With PET-OMat-S (machine-learned potential), we obtain for orthorhombic NiTi3MoSi7 (space group Pmm2, no. 25) a volume per atom of 15.3 Å³/atom. With r2SCAN, we obtain for AgCuF3 (space group Pm-3m) a near-Fermi-level density of states (DOS, window half-width ≈ 0.2 eV) of 0.334 states/eV per atom. With PET-OMat-S (machine-learned potential), we obtain for orthorhombic Zn2Mn5Hf3 (space group Amm2, no. 38) a formation energy from the elements of -0.05 eV per atom. With HSE06, we obtain for Sn2SiGeO8 (space group Pmma) a calculated smallest direct gap of 3.580 eV. Calculations on rhombohedral Sn3MgC4N8 (space group R-3m, no. 166) (in the MgZn3C4N8 lattice) with r2SCAN yield a near-Fermi-level density of states (DOS, window half-width ≈ 0.4 eV) of 0.060 states/eV per atom, an elastic constant C11 of 113.4 GPa, an elastic constant C12 of 162.1 GPa, an elastic constant C13 of 226.8 GPa, an elastic constant C33 of 466.1 GPa and an elastic constant C44 of -18.18 GPa. Calculations on trigonal Co4W3Ta2 (space group P-3m1, no. 164) with PBEsol+DMFT yield a largest persistent d-electron local moment in the paramagnet of 0.862 μ_B, a largest instantaneous d-shell moment m_inst of 1.617 μ_B and a mass enhancement factor of 2.005. With PBEsol, we obtain for tetragonal Au5Ag3Nb4 (space group I4mm, no. 107) a volume per atom of 17.0 Å³/atom. With PBEsol, we obtain for tetragonal CdPb4Te5 (space group I4/mmm, no. 139) (-1% (001) biaxial strain) (remark: doubtful: the gap is so narrow that the bands may be inverted) a directional harmonic mean hole mass ⟨1/m_h*⟩⁻¹ of 0.145 m₀. With PBEsol+D3(BJ), we obtain for Au6CdPb (space group Pmm2) a near-Fermi-level density of states (DOS, window half-width ≈ 0.2 eV) of 0.353 states/eV per atom. Calculations on MgPb3S4 (space group C2/m) (+1% biaxial strain in the (001) plane) with LDA yield a conduction-band effective mass of 0.25 m₀. With PBEsol, we obtain for trigonal CuNiRh4 (space group P3m1, no. 156) (under uniaxial strain of -0.8% in the [0001] direction) a mean lateral strain ε_lat of 0.234 %. Calculations on Rb2LiCrI6 (space group P-3m1) (-0.75% biaxial strain in the (0001) plane) with r2SCAN yield a total magnetic moment per atom of 0.30 μB per atom. Calculations on 1T-palladium disulfide with vdW-DF-cx yield a bulk modulus B_0 of 77 GPa. Calculations on monoclinic GaInSbAs (space group Cm, no. 8) (pressure: 1 GPa) with SevenNet-l3i5 (machine-learned potential) yield a volume per atom of 29.2 Å³/atom. Calculations on tetragonal FeRh4La2Sb3 (space group P-4m2, no. 115) with AM05 yield a near-Fermi-level density of states (DOS, window half-width ≈ 0.2 eV) of 0.734 states/eV per atom, a spin polarization P close to the Fermi level of -17.84 % and a maximum atom-resolved spin moment of 2.886 μ_B. With r2SCAN, we obtain for HfZrMo4O16 (space group C2) (at 10 GPa) a directional harmonic mean hole mass ⟨1/m_h*⟩⁻¹ of 1.875 m₀. Calculations on tetragonal Ga2Ir4WMo (space group P4/mmm, no. 123) with LAK (remark: doubtful: it includes the strain energy of another functional's geometry) yield a formation energy from the elements of -0.42 eV per atom. With optPBE-vdW, we obtain for ZnInSbTe (space group R3m) (on the lattice of ZnInAsTe) (remark: doubtful: the gap is so narrow that the bands may be inverted) a conduction-band effective mass of 0.04 m₀. Calculations on monoclinic VMgSe2 (space group C2/m, no. 12) with r2SCAN yield a total magnetic moment per atom of 0.00 μB per atom. Calculations on tetragonal CdFe8 (space group I4/mmm, no. 139) with PBEsol yield a volume per atom of 12.1 Å³/atom. Calculations on orthorhombic Ga2CrSb2 (space group Ibam, no. 72) with PBEsol yield a volume per atom of 20.1 Å³/atom. Calculations on orthorhombic Ir3FeHf2 (space group Cmmm, no. 65) (under uniaxial strain of +0.75% in the [001] direction) with N12 yield a near-Fermi-level density of states (DOS, window half-width ≈ 0.2 eV) of 0.758 states/eV per atom, a spin polarization P close to the Fermi level of -32.55 %, a maximum atom-resolved spin moment of 1.785 μ_B, a strain energy of 0.444 meV/atom and a uniaxial stress (tension positive) of 1.205 GPa. With MS2, we obtain for trigonal WGaBiO6 (space group P312, no. 149) a conduction-band effective mass of 0.68 m₀. With PBEsol, we obtain for tetragonal Rh2FeHf3 (space group P4/mmm, no. 123) (-1.2% (001) biaxial strain) a volume per atom of 16.1 Å³/atom.